First-principles data

| crystal | case | method | remark | result |
|---|---|---|---|---|
| an antiparallel bilayer of SnS2 in AbC AcB stacking | at -2% biaxial strain, sites lettered from the bottom, anions in capitals | optB86b-vdW | not checked against measurements | electrostatic potential step (vacuum above minus below) 10.4 mV; interlayer shear mode of rigid layers 19.0 cm-1; interlayer breathing mode of rigid layers 32.2 cm-1; mean electrostatic potential at the upper layer's atoms minus the lower's 11.2 mV |
| non-crystalline SiO2 of normal mass density from a bond-switching simulation | one CH4 molecule | transition-state theory on rev-vdW-DF2 on r2SCAN+rVV10 geometries | not checked against measurements; the glass is a bond-switching model; uncertain by an order of magnitude or more; a real film may be far more permeable | log10 of the permeability in mol/(m s Pa) (dilute gas, 25 °C, median over 5 cells) -41.9; log10 of the permeability in mol/(m s Pa) (dilute gas, 200 °C, median over 5 cells) -32.1; log10 of the permeability in mol/(m s Pa) (dilute gas, 400 °C, median over 5 cells) -27.1; log10 of the permeability in mol/(m s Pa) (dilute gas, 900 °C, median over 5 cells) -21.9 |
| Si(111) with every top Si atom bearing a single H | etch step (*Si)2SiBr2 + Br(g) → (*Si)SiBr3 + *Si• (Br• breaking the Si-Si back bond; once the site has reacted with 1 HBr), 1.15 nm² cell | RPBE//r2SCAN+rVV10 | r2SCAN+rVV10 missed its lab check on barriers; its electronic state is in doubt; semilocal DFT tends to lower or remove radicals' barriers; the path was followed in a higher electronic state; the saddle covers only a later part of the step | activation barrier (from the start of the path) -0.01 eV; overall barrier (largest rise from any state to a later one) 0.00 eV |
| F-covered monoclinic ZrO2(-111), 18.0 F atoms/nm² | top Zr atom (originally bonded to already come out onto the surface, 6.4 Å from its site, and has 6 F) carrying 4 C2H5 (the surface has 4 F fewer), in a rebuilt form of the surface, 1.33 nm² cell | r2SCAN+rVV10 | includes a rearrangement of the surface; the surface has many rebuilt forms, and lower ones may exist; the surface is metastable, as it has a lower form | Bader charge of the Zr atom 2.21 e; total Bader charge of the ligands -1.82 e; outward displacement of the Zr atom 0.19 Å; length of the Zr atom's shortest bond to the surface 2.14 Å; number of the Zr atom's remaining bonds to the surface 1 |
| porous methylated silica glass (SiCOH) containing two CH3 groups per three Si (modeled by Si27C18O45H54) | reaction Si-CH3 + NH3 → Si-NH2 + CH4 of one molecule with one Si-CH3 bond, at one 1.84 Å bond picked as typical, with the attacked Si bonded to 3 O and 1 C, and the leaving C to 3 H and 1 Si at angles of 111°, 111° and 112° to the bond | r2SCAN+rVV10 | the glass is a bond-switching model | zero-point correction to the energy of the molecule beside the bond before it reacts (relative to the free gas and the empty glass) 0.04 eV; zero-point correction to the transition-state energy (relative to the free gas and the empty glass) -0.05 eV; zero-point correction to the reaction energy (from the free gas and the empty glass, with the by-product removed to the gas) 0.00 eV |
| the gas-phase oxygen transfer Co(CO)3 + N2O → CoO(CO)3 + N2 | - | transition-state theory with Eckart tunneling on PW6B95-D3(BJ)//ωB97X-D3(BJ) | the same calculation in ωB97M-V missed its lab check on rates; spin-contaminated; needs a change of spin, so may be far slower | log10 of the rate constant in cm³ molecule⁻¹ s⁻¹ (100 °C, doublet path, high-pressure limit) -24.9; log10 of the rate constant in cm³ molecule⁻¹ s⁻¹ (200 °C, doublet path, high-pressure limit) -22.3; log10 of the rate constant in cm³ molecule⁻¹ s⁻¹ (300 °C, doublet path, high-pressure limit) -20.5; log10 of the rate constant in cm³ molecule⁻¹ s⁻¹ (400 °C, doublet path, high-pressure limit) -19.3 |
| conversion of surface-bound cyclo[CCCH2CHCHCHCH2CH] to cyclo[CCCH2CHCHCCH2CH] by O adatoms, with OH* as co-product, on Rh(211) | - | harmonic transition-state theory on RPBE//rev-vdW-DF2 | - | log10 of the forward rate constant in s⁻¹ (200 °C, per site at unit coverages) -8.9; log10 of the forward rate constant in s⁻¹ (300 °C, per site at unit coverages) -5.1; log10 of the forward rate constant in s⁻¹ (400 °C, per site at unit coverages) -2.4; log10 of the backward rate constant in s⁻¹ (300 °C, per site at unit coverages) -0.5 |
| Co–Ag pair (neutral atoms, isolated) | lowest electronic state found, classical scattering by the repulsive part of the potential, by centre-of-mass energy | scalar-relativistic LDA | not checked against measurements | momentum-transfer cross section (at 100 eV) 4.04 Å²; momentum-transfer cross section (at 300 eV) 2.53 Å²; momentum-transfer cross section (at 1000 eV) 1.40 Å²; momentum-transfer cross section (at 3000 eV) 0.763 Å² |
| dissociation of AlCl2(PH3) into AlCl(PH3) and Cl in the gas phase | - | PBE0-D3(BJ)//ωB97X-D3(BJ) | not checked against measurements | bond dissociation energy at 0 K 3.56 eV |
| adsorbate-free Ru(0001) | band of the C-H stretch of CH bonded to two C and Ru (the lower in wavenumber of 2 such; 2 modes per cell) at the reacting site after the step aniline → NHPh* + H* (aniline dissociates at a bond to H), 1.0 nm² cell | r2SCAN+rVV10 | the product may have lower forms | mean length of the stretching bonds 1.093 Å; Cartesian force constant between the bond's two atoms (along the bond) 30.4 eV/Å² |
| low-density amorphous InGaZnO4 (5.53 g/cm³) | Zn atom (neighbours O at 1.93, 2.02 and 2.06 Å; H at 1.82 Å; nearest metal Ga at 3.10 Å; 1.82 Å from the defect) at an O vacancy holding one H (charge +1; as H on metal; the missing O was bonded to 1 In, 1 Ga and 1 Zn; nearest metals Zn at 1.9 Å, In at 2.1 Å, Ga at 2.7 Å, Zn at 3.4 Å and Zn at 3.4 Å) | HSE06 on r2SCAN geometries | such values missed their lab check; a learned potential made the glass; includes a lasting rearrangement of the glass | quadrupole coupling C_Q of ⁶⁷Zn -21.3 MHz; field-gradient asymmetry η 0.40 |
| interstitial H in amorphous In-Ga oxide (In:Ga = 1:1) | - | HISS | a learned potential made the glass; not checked against measurements | standard deviation over samples of the transition level (+1/-1, between each charge's most stable site, counting only the hydride at -1) 0.09 eV |